Compound & Space group & Case & Theory & Remark & Result \\
\hline
methyl-terminated amorphous SiO₂ with residual OH (2.8 Si-CH₃ and 1.4 OH per nm²), a model of SiOCH & - & reaction O-H* + Ru(dmpd)2 → O-Ru(dmpd)* + Hdmpd (Ru(dmpd)2 = bis(2,4-dimethylpentadienyl)ruthenium), supercell area of 1.45 nm² & ωB97M-V//r2SCAN+rVV10 & r2SCAN+rVV10 missed its lab check on barriers; one patch of a glass that a learned potential made; the saddle may be that of another motion; the slab may have a lower form & activation barrier from the adsorbed state 1.49 eV; TS energy relative to separated reactants 0.41 eV \\
amorphous VN & - & without spin, neighbours within 0.45 Å of the summed covalent radii & r²SCAN & a learned potential made the glass & average N–V bond length 2.02 Å; mean V-V distance 2.93 Å \\
the reaction CH3OH* → CH2OH* + H* on Ir(211) & - & - & r2SCAN+rVV10//rev-vdW-DF2 & the same calculation in rev-vdW-DF2 missed its lab check & reaction barrier measured from the adsorbed reactant 0.39 eV; ETS − E(gas-phase reactant) -0.72 eV \\
splitting of SiBr₃CH₃* into SiBr₃* and CH₃* on the TaSi₂(101̄2) surface with silicon as the outermost layer & - & - & rev-vdW-DF2 & this method missed its lab check; only an estimate, as no saddle converged; further bonds break past the saddle & reaction barrier measured from the adsorbed reactant 1.41 eV; ETS − E(gas-phase reactant) 0.89 eV \\
amorphous Si₃N₄ with 4.3×10¹⁴ cm⁻² NH₂ and 4.3×10¹⁴ cm⁻² NH & - & reaction N-H* + Ru(EtCp)2 → N-Ru(EtCp)* + EtCpH (Ru(EtCp)2 = bis(ethylcyclopentadienyl)ruthenium) at a full inhibitor layer of 1,2,4-triazole (bound by triazole + NH2* → C2H2N3* + NH3; 3.4 per nm²), less one molecule per cell,, surface cell area 1.16 nm², p = 10 Pa & transition-state theory on HSE06-D3(BJ)//r2SCAN+rVV10 & not checked against measurements; its edge-sharing tetrahedra may be unusually reactive; one patch of a glass that a learned potential made; the slab has a lower form; with estimated vibrations & log10 of the net turnover frequency in s⁻¹ at 150 °C, neglecting competing reactions -27.3; log10 of the net turnover frequency in s⁻¹ at 250 °C, neglecting competing reactions -22.4; log10 of the net turnover frequency in s⁻¹ at 350 °C, neglecting competing reactions -19.0 \\
a free-standing (101) film of 5 cation layers cut from tetragonal (P42/nmc) Hf0.5Zr0.5O2 & - & indexed on a 3.6 × 3.6 × 5.2 Å cell, Hf and Zr in alternate planes, at +3% biaxial strain, bare & r2SCAN+rVV10 & not checked against measurements; it may have no barrier to the lower form; only metastable & average Bader charge per cation in cation layer 1 from the P+ surface 2.64 e; average Bader charge per cation in cation layer 2 from the P+ surface 2.68 e; average Bader charge per cation in cation layer 3 from the P+ surface 2.67 e; average Bader charge per cation in cation layer 4 from the P+ surface 2.67 e; average Bader charge per cation in cation layer 5 from the P+ surface 2.64 e \\
amorphous indium gallium zinc oxide with an atomic ratio of In:Ga:Zn = 4:1:1 & - & In atom (bonded to 6 O; to 5 O without the defect; 3.60 Å from the defect) at an O vacancy (charge +2; the missing O was bonded to 2 In, 1 Ga and 1 Zn; nearest metals Ga at 2.3 Å, In at 2.3 Å, In at 2.5 Å, Zn at 2.7 Å and In at 3.6 Å) & r²SCAN & not checked against measurements; a learned potential made the glass; includes a lasting rearrangement of the glass; without the cell's charged background, about 0.2 eV higher per unit of positive charge; with the core hole its sign may differ & initial-state ΔBE(In 1s) vs. the In mean in the defect-free film -0.18 eV; defect-induced initial-state shift in the In 1s binding energy of the same atom -0.25 eV \\
rutile GeO₂ & P4₂/mnm & Hf dopant on a Ge site (Hf_Ge), neutral, defect concentration 1 × 10²⁰ cm⁻³ & r2SCAN + T-matrix and Boltzmann transport & this method missed its lab check & average inverse phonon lifetime due to defects at 1.5 THz 2.1 ns⁻¹; average inverse phonon lifetime due to defects at 2 THz 180 ns⁻¹; average inverse phonon lifetime due to defects at 3 THz 32 ns⁻¹; average inverse phonon lifetime due to defects at 4 THz 130 ns⁻¹; average inverse phonon lifetime due to defects at 6 THz 67 ns⁻¹; average inverse phonon lifetime due to defects at 8 THz 70 ns⁻¹ \\
gas-phase reaction CoCp(CO) + cyclo[NHSiH2NHSiH2] → CoH(cyclo[NSiH2NHSiH2])Cp(CO) & - & second reactant: a molecular model of a silazane ring of two Si; surface modeled: silicon nitride & transition-state theory with Eckart tunneling on PBE0-D3(BJ)//ωB97X-D3(BJ) & not checked against measurements; a structure keeps a stray imaginary mode; needs a change of spin, so may be far slower & log10 of the high-pressure-limit rate constant (cm³ molecule⁻¹ s⁻¹) for the singlet pathway at 100 °C -27.1; log10 of the high-pressure-limit rate constant (cm³ molecule⁻¹ s⁻¹) for the singlet pathway at 200 °C -24.8; log10 of the high-pressure-limit rate constant (cm³ molecule⁻¹ s⁻¹) for the singlet pathway at 300 °C -23.2; log10 of the high-pressure-limit rate constant (cm³ molecule⁻¹ s⁻¹) for the singlet pathway at 400 °C -22.1 \\
isolated neutral Rb–Nb diatomic system & - & lowest-energy state found, ratio of the interatomic potential to the unscreened nuclear repulsion & scalar-relativistic r2SCAN & not checked against measurements & ratio of the interatomic potential to the unscreened nuclear Coulomb repulsion at 2.2 Å 0.000136; ratio of the interatomic potential to the unscreened nuclear Coulomb repulsion at 2.4 Å 2.34e-05; ratio of the interatomic potential to the unscreened nuclear Coulomb repulsion at 2.6 Å -3.94e-05; ratio of the interatomic potential to the unscreened nuclear Coulomb repulsion at 2.8 Å -7.51e-05 \\
gaseous P(O)H2⁻ & - & singlet, anion of: dihydridooxophosphorus & ωB97X-D3(BJ) & - & Hirshfeld partial charge on phosphorus -0.19 e; Hirshfeld partial charge on oxygen -0.59 e; Hirshfeld charge on each H atom -0.11 e \\
one Cs atom on free-standing monolayer h-BN with a divacancy & - & - & RPBE on r2SCAN+rVV10 geometries & the same calculation in r2SCAN+rVV10 missed its lab check & binding energy at the most stable site, relative to the free atom (positive = bound) 3.33 eV; transition-state energy relative to the isolated atom, for passage through the sheet 2.39 eV; ΔE at the most stable site, relative to an adatom on the defect-free sheet -3.42 eV; energy of the penetration transition state referenced to the adatom on the pristine sheet 2.30 eV \\
dissociation step *Si(CH₃)₂ → *SiCH₃ + *CH₃ on the (111) facet of Ni & - & - & rev-vdW-DF2 & not checked against measurements & ΔE of reaction with adsorbates at infinite separation -0.15 eV \\
4H-SiC & P63mc & interstitial H next to interstitial O, 4H polytype, charge -1, atom: Si with 1 H at 1.51 Å, 1 O at 1.63 Å and 3 C at 1.87 to 1.91 Å, 1.5 Å from the defect & r²SCAN & - & ground-state partial charge on silicon from Bader analysis 2.90 e; Si Bader charge variation ΔQ with respect to the perfect lattice 0.17 e \\
amorphous indium gallium zinc oxide with an atomic ratio of In:Ga:Zn = 1:1:4 & - & O atom (of a hydroxyl; neighbours Zn at 2.00 Å (which has 4 O), In at 2.28 Å (5 O), In at 2.42 Å (3 O); H at 0.979 Å; 0.98 Å from the defect) at interstitial H (charge -1; as a hydroxyl; nearest metals Zn at 2.5 Å, Zn at 2.6 Å, In at 2.7 Å, In at 2.8 Å and Zn at 2.9 Å) & LAK ΔSCF on r2SCAN geometries & a learned potential made the glass; it may ionize in a larger cell; metals trap two of the electrons, and in HSE06 such forms are almost never as stable as charge +1; without the cell's charged background, about 0.2 eV higher per unit of positive charge & O 1s BE shift vs. mean O BE of the defect-free film 1.74 eV \\
hydroxylated monoclinic-phase HfO₂(1̄11) with 2.3 terminal OH/nm² and 2.3 bridging OH/nm², after adsorbing 0.8 HF/nm² & - & reaction HF(g) → HF(surface, split or whole), cell area 1.31 nm² & (RPA+rSE)@PBEsol//r2SCAN+rVV10 & not checked against measurements; rSE may overbind here & coverage-averaged reaction energy, 0 → this coverage -1.96 eV \\